formula	symmetry	method	remark	energy of mixing from Ba3HfSn2O9 and Ba3HfTi2O9 in the P-3m1 structure [meV/atom]
Ba3HfTiSnO9	P3m1	HISS+SOC	doubtful: it includes the strain energy of another functional's geometry	-1.088